Simulation summary

r2SCAN+U run on Ca2ScWO6 (No. 12) (remark: has imaginary modes; without LO-TO splitting) finished: top optical phonon = 821 cm⁻¹
r2SCAN+U run on Gd2NiO4 (No. 139) (remark: has imaginary modes; without LO-TO splitting) finished: top optical phonon = 764 cm⁻¹
r2SCAN+U run on FeGeSbO6 (P42nm) (remark: without LO-TO splitting) finished: top optical phonon = 797 cm⁻¹
r2SCAN+rVV10 run on tritin octafluoride (No. 14) (remark: without LO-TO splitting) finished: top optical phonon = 581 cm⁻¹
r2SCAN+rVV10 run on neptunium trichloride (No. 176) (remark: without LO-TO splitting) finished: top optical phonon = 264 cm⁻¹
r2SCAN+rVV10 run on Cs2(N3)Br (No. 127) (remark: without LO-TO splitting) finished: top optical phonon = 2098 cm⁻¹
r2SCAN+rVV10 run on Ba4TeS3 (No. 65) (remark: without LO-TO splitting) finished: top optical phonon = 208 cm⁻¹
r2SCAN+rVV10 run on SbS (No. 164) (remark: has imaginary modes; without LO-TO splitting) finished: top optical phonon = 277 cm⁻¹
r2SCAN+rVV10 run on Sr5Te4Se (No. 139) (remark: without LO-TO splitting) finished: top optical phonon = 167 cm⁻¹
r²SCAN run on DyCuW2O8 (No. 2) (remark: without LO-TO splitting) finished: top optical phonon = 914 cm⁻¹
r2SCAN+rVV10 run on Fr2BeTe2 (Ibam) (remark: without LO-TO splitting) finished: top optical phonon = 429 cm⁻¹
r2SCAN+rVV10 run on PbC4NH5S2 (No. 2) (remark: without LO-TO splitting) finished: top optical phonon = 3474 cm⁻¹
r²SCAN run on Li3NbO4 (I4/mmm) (remark: has imaginary modes; without LO-TO splitting) finished: top optical phonon = 697 cm⁻¹
r2SCAN+rVV10 run on Ag2MgSnTe4 (No. 82) (remark: without LO-TO splitting) finished: top optical phonon = 253 cm⁻¹
r²SCAN run on BiV3O9 (No. 20) (remark: has imaginary modes; without LO-TO splitting) finished: top optical phonon = 990 cm⁻¹
r2SCAN+U run on Co5RhO8 (No. 166) (remark: without LO-TO splitting) finished: top optical phonon = 676 cm⁻¹
r²SCAN run on Sc3O3(PO4) (No. 160) (remark: has imaginary modes; without LO-TO splitting) finished: top optical phonon = 1049 cm⁻¹
r2SCAN+U run on Na2Ni3(PO4)2(OH)2 (No. 12) (remark: without LO-TO splitting) finished: top optical phonon = 3500 cm⁻¹
r²SCAN run on Eu2(C2O4)(HPO3)2·4H2O (No. 2) (remark: without LO-TO splitting) finished: top optical phonon = 3664 cm⁻¹
r²SCAN run on ZrAl3-type Pd3In (No. 139) (remark: without LO-TO splitting) finished: top optical phonon = 200 cm⁻¹
r2SCAN+U run on Ca3Ni2O7 (No. 36) (remark: without LO-TO splitting) finished: top optical phonon = 571 cm⁻¹
r2SCAN+rVV10 run on CuIn4AlSe8 (No. 111) (remark: without LO-TO splitting) finished: top optical phonon = 365 cm⁻¹
r2SCAN+U run on Ag3FeF8 (P1) (remark: has imaginary modes; without LO-TO splitting) finished: top optical phonon = 527 cm⁻¹
r2SCAN+rVV10 run on RbGdSe2 (No. 166) (remark: without LO-TO splitting) finished: top optical phonon = 174 cm⁻¹
r2SCAN+U run on ZnNiF6 (No. 148) (remark: without LO-TO splitting) finished: top optical phonon = 627 cm⁻¹
r²SCAN run on Ba9Sc2Si6O24 (No. 148) (remark: without LO-TO splitting) finished: top optical phonon = 1007 cm⁻¹
r²SCAN run on Cu2SiSe2S (Cmc21) (remark: without LO-TO splitting) finished: top optical phonon = 441 cm⁻¹
r²SCAN run on full-Heusler Fe2VSi (remark: without LO-TO splitting) finished: top optical phonon = 363 cm⁻¹
r²SCAN run on KYbP3O9 (No. 188) (remark: without LO-TO splitting) finished: top optical phonon = 1296 cm⁻¹
r²SCAN run on Sr3Ag2Fe2O5Se2 (No. 139) (remark: without LO-TO splitting) finished: top optical phonon = 749 cm⁻¹
r²SCAN run on BiGaAl2O6 (No. 15) (remark: has imaginary modes; without LO-TO splitting) finished: top optical phonon = 802 cm⁻¹
r²SCAN run on HfRuSi (No. 189) (remark: has imaginary modes; without LO-TO splitting) finished: top optical phonon = 403 cm⁻¹